First-principles data

BeCd3S2Se2 (space group R3m); r2SCAN meta-GGA; average volume per atom 24.1 Å³ per atom
LaIn2Al (space group P4/mmm); HSE06 hybrid DFT; average volume per atom 25.3 Å³ per atom
FrLuSe2 (space group R-3m); SCAN+rVV10; average volume per atom 31.3 Å³ per atom
La4NAsSb2 (space group P2/m); HSE06 hybrid DFT; average volume per atom 29.1 Å³ per atom
MgScYAl (space group F-43m); MS1; average volume per atom 22.9 Å³ per atom
ordered Al0.25In0.25Ga0.5As0.75Sb0.25 (space group Amm2), +1.5% biaxial strain in the (001) plane; r2SCAN meta-GGA; average volume per atom 26.1 Å³ per atom
SrPdAuGe2 (space group F222); PET-OMat-S (machine-learned potential); average volume per atom 21.2 Å³ per atom
ordered Zr0.5Ti0.5S2 (space group P2/m); HSE06+D3(BJ); average volume per atom 19.6 Å³ per atom